Simulation summary

harmonic transition-state theory on optB88-vdW//rev-vdW-DF2 gives the surface reaction MoOF4(ads) + Si(ads) → MoOF3(ads) + SiF(ads) on Mo(110) (remark: the same calculation in rev-vdW-DF2 missed its lab check on barriers; the saddle is mainly another motion than the bond's breaking) a log10 of the forward rate constant in s⁻¹ (200 °C, per site at unit coverages) of 8.0, a log10 of the forward rate constant in s⁻¹ (300 °C, per site at unit coverages) of 8.9, a log10 of the forward rate constant in s⁻¹ (400 °C, per site at unit coverages) of 9.5 and a log10 of the backward rate constant in s⁻¹ (300 °C, per site at unit coverages) of 1.3.
r2SCAN on r2SCAN+rVV10 geometries predicts that an N atom (bonded to 2 F, and to 2 Cu of the surface) of intact adsorbed NF2 on adsorbate-free Cu (111) facet (1.14 nm⁻² coverage) has a Bader charge of N (ground state) of 0.07 e, a Bader charge of N (with the core hole, counting its charge) of -0.11 e and an adsorbate's gain of Bader electrons with the core hole (which overstates the charge transfer) of 0.88.
r2SCAN ΔSCF predicts that an O atom (neighbours Ga at 1.86 Å (which has 4 O), Zn at 1.95 Å (4 O), Zn at 2.07 Å (2 O), In at 2.43 Å (6 O); 3.3 Å from the defect) at an O vacancy holding one H (charge -1; as H on metal; the missing O was bonded to 2 In and 2 Zn; nearest metals In at 2.2 Å, In at 2.2 Å, Zn at 2.5 Å, Zn at 2.9 Å and Zn at 3.0 Å) in amorphous In-Ga-Zn-O (In:Ga:Zn = 2:1:2) (remark: not checked against measurements; a learned potential made the glass; it may ionize in a larger cell; metals trap two of the electrons, and in HSE06 such forms are almost never as stable as charge +1; includes a lasting rearrangement of the glass; without the cell's charged background, about 0.2 eV higher per unit of positive charge) has a core-level O 1s binding-energy shift (relative to its element's mean in the defect-free film) of 0.54 eV.
RPBE ΔSCF on r2SCAN+rVV10 geometries gives a Cl atom (in Cl4W; bonded to W) of the adsorbed product of the step WCl5 → WCl4* + Cl* on adsorbate-free Ru (0001) facet (0.99 nm⁻² coverage) (remark: its lab check passed, but had no case like this; the product may have lower forms) a core-level Cl 2p3/2 binding energy (from the Fermi level, calibrated to one measured line) of 198.20 eV.
PBE0-D3(BJ)//ωB97X-D3(BJ) predicts that the dissociative attachment process e + TaH2Cl3 → Cl + TaH2Cl2⁻ in the gas phase (remark: not checked against measurements) has a thermochemical threshold energy at 0 K of 2.81 eV.
HSE predicts that wurtzite Al0.75Sc0.25N with Be on 12.5% of the cation sites and compensating vacancies on 4.17% of the N sites (fully relaxed, single Al30Sc12Be6N46 SQS) (remark: this method missed its lab check) has a computed band gap (counting any defect levels) of 3.44 eV.
ωB97M-V//ωB97X-D3(BJ) predicts that the ligand-exchange pathway from MoO2F2 + SiH2Cl2 to MoH(O)2F + SiHCl2F in the gas phase (remark: not checked against measurements) has an activation enthalpy at 298 K (from separated reactants, singlet path) of 64.8 kJ/mol.
r²SCAN predicts that Si on Ga's site with added H near the interface of amorphous HfO2 on amorphous InGaZnO4 (2.8 Å into the amorphous InGaZnO4 from interface 1) (remark: one site in one model; includes a wider rearrangement of the stack; not checked against measurements) has a binding energy (positive if bound) relative to interstitial H 5.8 Å into the amorphous InGaZnO4 (Fermi level at the VBM of amorphous InGaZnO4) of -0.42 eV, a binding energy (positive if bound) relative to interstitial H 5.8 Å into the amorphous InGaZnO4 (Fermi level at mid-gap of amorphous InGaZnO4) of -0.42 eV and a binding energy (positive if bound) relative to interstitial H 5.8 Å into the amorphous InGaZnO4 (Fermi level at the CBM of amorphous InGaZnO4) of -0.42 eV.
r2SCAN+rVV10 predicts that HF adsorbed on an α-cristobalite SiO2(101) slab carrying 4.9 OCH3 per nm² (molecularly adsorbed at 0.61 per nm²) has a shortest hydrogen bond (F-H···O, from the adsorbate's H to the acceptor) of 1.61 Å and a largest change in F-H bond length on adsorption of 0.032 Å.
optB88-vdW//r2SCAN+rVV10 gives the reaction [C2H5O]* + MoOCl4 → Cl* + [C2H5O]MoOCl3 at a full inhibitor layer of ethanol (bound by EtOH + OH* → C2H5O* + H2O; 5.4 per nm²) on amorphous Al2O3 with 7.2 OH/nm² (1.11 nm² periodic slab model) (remark: not checked against measurements; one patch of a glass that a learned potential made; the slab has a lower form) a reaction energy (from the separated reactants to the adsorbed products) of -0.85 eV and a reaction energy (from the separated reactants to the separated products) of -0.47 eV.
PBE0-D3(BJ)//ωB97X-D3(BJ) predicts that the gas-phase dissociative electron attachment e⁻ + GeEtCl3 → GeEtCl2 + Cl⁻ (remark: not checked against measurements) has a thermochemical threshold energy at 0 K of 0.44 eV.
HSE06 ΔSCF on r2SCAN+rVV10 geometries gives a C atom (in C6H17HfN2O; bonded to 3 H and C; one of 2 alike) of the adsorbed product of the step O-Hf(NEtMe)3* + H2O → O-Hf(NEtMe)2(OH)* + HNEtMe (earlier: Hf(NEtMe)4 binds at O-H and loses NEtMe as HNEtMe) on surface-hydroxylated m-HfO2(-111) (2.3 OH_t and 2.3 OH_br per nm²) (0.76 nm⁻² coverage) (remark: not checked against measurements; the product may have lower forms) a core-level C 1s binding-energy shift (relative to C bonded to 3 H and C in gaseous Hf(NEtMe)4) of -0.08 eV.
GGA-PBEsol predicts that Li5Ni3N3 (P-62m) (remark: not checked against measurements) has an electron-phonon coupling constant λ of 0.0906, a transport electron-phonon coupling constant λ_tr (along a) of 0.0960, a transport electron-phonon coupling constant λ_tr (along c) of 0.0839 and a logarithmic average phonon energy ω_log of 29.4 meV.
HSE06-D3(BJ) gives the band of the symmetric N-H stretch of hydrogen-bonded NH2 bonded to Si (6 modes per cell) on β-Si3N4(10-10) (NH2: 4.5 nm⁻², NH: 4.5 nm⁻²) (slab model with a cell area of 1.3 nm²) (remark: not checked against measurements) an infrared intensity (per cell, field normal to the surface) of 23 km/mol.
DD-PBE0 on HSE06 geometries predicts that Sb on Si's site next to a vacancy of Si in diamond cubic Si (Fd-3m) (charge -2, spin 1/2, about D3d symmetry, nucleus: Si with 4 Si at 2.35 to 2.36 Å, 3.92 Å from the atom with the most spin, mean of 12 alike) (remark: probably depends on the cell's size; sensitive to the k-mesh; rough, as it's sensitive to the k-mesh; the isotropic part lacks core polarization) has an isotropic ²⁹Si hyperfine coupling a of -7.43 MHz and an axial ²⁹Si hyperfine coupling b (A∥ = a + 2b) of -0.43 MHz.
rev-vdW-DF2 predicts that the reaction NH* + O* → OH* + N* on Al-terminated θ-CuAl2(001) (remark: this method missed its lab check) has an activation barrier from the separately adsorbed reactants of 1.92 eV.
CCSD(T)//ωB97X-D3(BJ) gives the gas-phase dissociative electron attachment e⁻ + AlMe2(NMe2) → AlMe2⁻ + NMe2 (remark: not checked against measurements) a thermochemical threshold energy at 0 K of 3.17 eV.
r²SCAN gives nitrogen incorporated in place of oxygen in a low-density amorphous InGaZnO4 network (mass density 5.53 g/cm³) (charge 0, with N bonded to Zn at 1.84 Å, Ga at 1.93 Å, In at 2.18 Å) (remark: a learned potential made the glass) a Bader charge of that N of -1.14 e.
ωB97M-V//ωB97X-D3(BJ) predicts that the gas-phase dissociative ionization e⁻ + SnMe2(CF3) → SnMe(CF3) + CH3⁺ + 2 e⁻ (remark: not checked against measurements) has a thermochemical threshold energy at 0 K of 11.35 eV.
r2SCAN+rVV10 gives one Fe atom on defect-free freestanding single-layer 1T-HfS2 (remark: this method missed its lab check; may not be converged) an energy relative to the free atom (at the transition state for passing through) of -0.39 eV and an energy relative to bulk Fe (at the transition state for passing through) of 4.49 eV.
RPBE//rev-vdW-DF2 predicts that surface-bound CN on the mixed Al/Sc-terminated (111) plane of Al3Sc (periodic surface cell of 1.16 square nanometres) (remark: not checked against measurements; lies above a mixture of thinner and denser layers in rev-vdW-DF2) has a mean formation energy per adsorbate (3.4 per nm², against CH4(g), NH3(g) and H2(g)) of 2.72 eV.
PBE0-D3(BJ) gives the gas-phase reaction Zn(NEtMe)2 → ZnH(NEtMe) + MeN=CHMe (remark: not checked against measurements) a reaction enthalpy at 298 K of 87.6 kJ/mol and a reaction entropy at 298 K and 1 bar of 171 J/(mol K).
harmonic transition-state theory on rev-vdW-DF2 predicts that the elementary step SiH3* + * → SiH2* + H* on W(110) (remark: this method missed its lab check on barriers) has a log10 of the backward rate constant in s⁻¹ (300 °C, per site at unit coverages) of 8.9.
B3LYP-D4/C-PCM predicts that the aqueous cleavage of the Si-N bond of Si(NHSiH3)2(OH)-NHSiH3 (a cluster model of silicon nitride) by OH⁻ (3 further explicit waters, etchant at 1 mol/L, associative path) (remark: this method missed its lab check; ωB97M-V's Si-N barriers are far below those from measured etch rates) has a Gibbs energy rise at 25 °C (between the two points that set ωB97M-V's barrier) of 81.6 kJ/mol.